{"formula": "PtNF", "sg": "P3m1", "case": "at 2 GPa", "xc": "HSE", "computed Eg (direct) [eV]": 2.522}